Calculated properties

The point defect W_Al in AlN (net spin 3 μB at charge 0 and 4 μB at charge -1) was studied in HSE (remark: the spin is unsure), where its transition level above valence band (0/-1) equals 4.56 eV and its transition level below conduction band (0/-1) equals 1.04 eV. Within r²SCAN, V_C–Sc_Si in 4H-SiC in P63mc (in its lowest form at each charge) (remark: the spin is unsure; not checked against measurements) is found to have a transition level above valence band (0/-1) of 1.67 eV, a pressure coefficient of the transition level's height above the valence band (0/-1) of -1 meV/GPa and a pressure coefficient of the transition level's depth below the conduction band (0/-1) of 3 meV/GPa. interstitial Ge in amorphous SiOCN containing 11% H (mean over cells' lowest sites) was studied in PBEsol on r²SCAN geometries (remark: not checked against measurements; the glass is a bond-switching model), where its transition level above valence band (+2/0) equals 1.11 eV. Within r²SCAN with HSE06 band edges, the point defect Au_i in Al7BN8 in Cm (an ordered alloy) (remark: a lower state may be missing; spin-orbit coupling matters here, and is left out; less sure for a partly filled d or f shell; the host's gap may be too narrow) is found to have a transition level above valence band (+1/-1) of 3.77 eV and a transition level below conduction band (+1/-1) of 1.32 eV. Within HSE, the point defect C_O in m-ZrO2 (on the O site with 4 Zr neighbours at a mean 2.21 Å, net spin 0 μB at charge 0 and 1 μB at charge -1, in a metastable form at charge 0) (remark: one charge is never the lowest (negative U)) is found to have a transition level above valence band (0/-1) of 2.50 eV and a transition level below conduction band (0/-1) of 2.79 eV. Within r²SCAN, V_O–Cu_Zn in ZnO (net spin 1 μB at charge +2 and 0 μB at charge +1) (remark: this method missed its lab check) is found to have a transition level above valence band (+2/+1) of 0.65 eV and a transition level below conduction band (+2/+1) of 0.61 eV. Within DD-RSH-CAM + a hydrogenic model with r²SCAN's band mass, the point defect Na_i in ordered In0.25Al0.75P in P-43m (an ordered alloy) (remark: a lower state may be missing; this method missed its lab check) is found to have a transition level above valence band (+1/0) of 2.47 eV and a transition level below conduction band (+1/0) of 0.08 eV. The point defect Pt_i in tetragonal TiBaO3 in P4mm was studied in HSE06 + a hydrogenic model with r²SCAN's band mass (remark: the perfect host is probably unstable at 0 K; a lower state may be missing; spin-orbit coupling matters here, and is left out; less sure for a partly filled d or f shell; the host's gap is unsure; this method missed its lab check), where its transition level above valence band (+2/+1) equals 3.35 eV, its transition level below conduction band (+2/+1) equals 0.00 eV, its transition level above valence band (+1/0) equals 3.35 eV and its transition level below conduction band (+1/0) equals 0.00 eV.